Simulation summary

Crystal  Space group  System  Method  Result
monoclinic In2GaP2As  Cm  on the lattice of In2GaP2Sb  HSE12+SOC  theoretical smallest valence-to-conduction band gap at the same k-point 0.896 eV
orthorhombic InAlTe3  Cmc2_1  -  BEEF-vdW  incompressibility 14 GPa